Computed values

| crystal | case | method | remark | vertical position with respect to the top non-H surface atom prior to adsorption [Å] |
|---|---|---|---|---|
| 2×1-reconstructed Ge(100) slab with both atoms of every dimer singly H-terminated | F atom (bonded to Ge of the surface; F-surface Ge 1.80 Å) of reacted XeF2 (split into Xe (with no bond to the surface) and 2 × F (on Ge)), coverage = 0.78/nm2 | r2SCAN+rVV10 | other products may be lower | 0.1 |
| hydroxylated m-HfO2(-111) with terminal and bridging OH coverages of 2.3 and 2.3 nm⁻² | C atom (in C10H24N3W; bonded to N and 3 C; C-N 1.44 Å, C-C 1.53 to 1.54 Å) of the adsorbed product of the step O-H* + W(NtBu)2(NMe2)2 → O-W(NtBu)2(NMe2)* + HNMe2, coverage = 0.76/nm2 | r2SCAN+rVV10 | the product may have lower forms | 3.6 |
| clean GaAs(110) | F atom (in F3S, which has no bond to the surface; bonded to S; F-S 1.57 Å; one of 2 alike) of reacted SF6 (split into F3S (with no bond to the surface) and 3 × F (on Ga)), coverage = 0.74/nm2 | r2SCAN+rVV10 | other products may be lower | 1.8 |
| bare Cu(111) | F atom (in F5Mo; bonded to Mo, and to Cu of the surface; F-Mo 1.94 Å, F-surface Cu 2.14 Å; one of 2 alike) of the adsorbed product of the step MoF6 → MoF5* + F*, coverage 1.14 per nm² | r2SCAN+rVV10 | may be in another magnetic state; the product may have lower forms | 2.2 |
| clean GaN(10-10) | Cl atom (bonded to Si, and to Ga of the surface; Cl-Si 2.48 Å, Cl-surface Ga 2.31 Å) of intact adsorbed Si2Cl6, coverage = 1.01/nm2 | r2SCAN+rVV10 | partly dissociated, with a bond stretched by over 18%; at best metastable, as a reacted form is lower | 1.9 |
| NH2- and NH-covered beta-phase Si3N4(0001) (6.0 and 6.0 per nm², respectively) | N atom (in a molecule with no bond to the surface; bonded to 2 C and Ta; N-C 1.45 to 1.46 Å, N-Ta 1.98 Å) of intact adsorbed Ta(NMe2)5, coverage = 0.67/nm2 | r2SCAN+rVV10 | - | 3.1 |
| a-Al2O3 functionalized with OH at 7.2 groups/nm² | C atom (bonded to N and 3 C; C-N 1.46 Å, C-C 1.53 to 1.54 Å) of intact adsorbed Mo(NtBu)2(NMe2)2, coverage = 0.45/nm2 | r2SCAN+rVV10 | one small patch, and a learned potential made the glass; the surface is metastable, as it has a lower form; at best metastable, as a reacted form is lower; a bond of the surface opens | 2.3 |
| hydroxylated hexagonal La2O3(0001) (10.0 OH/nm²) | N atom (in C6H18N3Ta; bonded to 2 C and Ta; N-C 1.44 Å, N-Ta 2.08 Å; one of 2 alike) of the adsorbed product of the step O-H* + O-Ta(NMe2)4* → (O)2Ta(NMe2)3* + HNMe2 (earlier: Ta(NMe2)5 binds at O-H and loses NMe2 as HNMe2), coverage = 0.83/nm2 | r2SCAN+rVV10 | one of several forms of this termination; the surface is metastable, as it has a lower form; the product may have lower forms | 2.6 |